DFT results

antiperovskite Sc3SnC by optB88-vdW => average DOS within approximately ±0.2 eV of the Fermi level 0.508 states/eV per atom
ordered SrHf0.5Zr0.5O3 in I4/m by r²SCAN => highest Γ-point phonon frequency of the simulation cell 818.9 cm-1
Ba4Cu in Pm-3m, at the lattice parameters of Ba4Pt by r²SCAN => lowest Γ-point phonon frequency excluding acoustic modes (imaginary reported as negative) 34.09 cm-1
MgCdSe2 in P-4m2 by r²SCAN => V/N 27 Å3/atom
Hf5BN4 in I4/m, at p = 3 GPa by r²SCAN (remark: without LO-TO splitting) => highest Γ-point phonon frequency 690 cm-1
TaRu4CN4 in P3m1 by SevenNet-0 (machine-learned potential) => lowest Γ-point phonon frequency excluding acoustic modes (imaginary reported as negative) -95.00 cm-1
BiAsS3 in Pmn21 by r²SCAN+D3(BJ) => highest Γ-point phonon frequency of the simulation cell 371.1 cm-1
Cu2ZnSnS4 in I-42m by r²SCAN50 => calculated direct gap Eg,dir 4.240 eV
ZnGa2Se2Te2 in P1 by r²SCAN => V/N 27 Å3/atom
BaCuBSe3 in C2/m, at p = 2 GPa by r²SCAN => V/N 23 Å3/atom
ordered Mg0.125Cd0.875S in P3m1 by GGA-PBEsol => lowest Γ-point phonon frequency excluding acoustic modes (imaginary reported as negative) 40.12 cm-1, mean electronic dielectric constant ε∞ 5.883, isotropic average of the lattice thermal conductivity tensor at room temperature 8.280 W/mK, κL perpendicular to c at room temperature 8.101 W/mK, phonon thermal conductivity along the c-axis at room temperature 8.639 W/mK, orientation-averaged phonon thermal conductivity at room temperature for isotopically pure material 8.513 W/mK
Cs2LaBiTe4 in P2/m by r²SCAN (remark: without LO-TO splitting) => highest Γ-point phonon frequency 137 cm-1